[DFT (LDA)] AlGa3P3Sb (space group No. 156): calculated band gap = 0.00 eV
[DFT (r2SCAN)] GaAlPSb (space group P3m1): lattice constant a = 4.086 Å, lattice constant c = 6.766 Å, density = 4.235 g/cm³, mean distance to the nearest neighbour = 2.446 Å